Formula	Symmetry	Case	Functional	Remark	Result
PtS4Sn	C2/m	-	optB88-vdW	doubtful	hole mass (harmonic mean over directions) 0.568 m_e
ZrGe2O6	C222	-	PBE	doubtful	hole mass (harmonic mean over directions) 2.844 m_e
Be4Mg2NP3	Cm	-	PBEsol	-	hole mass (harmonic mean over directions) 0.402 m_e; energy of mixing from MgBe2N2 and MgBe2P2 in the P-3m1 structure 156.2 meV/atom
InN4ScY2	R3m	-	PBEsol	doubtful	hole mass (harmonic mean over directions) 0.420 m_e
Pb4Hf2ZrSnO12	Amm2	-	PBE	doubtful	hole mass (harmonic mean over directions) 0.667 m_e
KRbS3	Cmc21	-	optB88-vdW	-	hole mass (harmonic mean over directions) 2.518 m_e
C2O4Pb	P-1	sheet, 2 layers thick	rev-vdW-DF2	-	hole mass (harmonic mean over directions) 1.861 m_e
In2Ga3AlAs3P3	P1	-	LDA	-	hole mass (harmonic mean over directions) 0.141 m_e; energy of mixing from In2Ga3AlAs6 and In2Ga3AlP6 in the C2 structure 4.295 meV/atom
W2MoS5Se	Cm	sheet, 2 layers	LDA	-	hole mass (harmonic mean over directions) 0.984 m_e
BiBr2Cl2Li	Cmmm	-	r2SCAN+rVV10	-	hole mass (harmonic mean over directions) 0.730 m_e
Mg2CdZn3Se6	P31m	-	GLLB-SC	-	hole mass (harmonic mean over directions) 0.421 m_e
LiNa3O2	Ibam	-	PBE	doubtful	hole mass (harmonic mean over directions) 0.881 m_e
AlGa2InO6	R3	-	AM05	-	hole mass (harmonic mean over directions) 1.574 m_e
ZrSSe	P3m1	sheet, 1 layer	r2SCAN+D3(BJ)	-	hole mass (harmonic mean over directions) 0.232 m_e
S9SeSn5	Cm	-	LDA	doubtful	hole mass (harmonic mean over directions) 0.723 m_e
Al3As5In2	C2	-	vdW-DF	-	hole mass (harmonic mean over directions) 0.134 m_e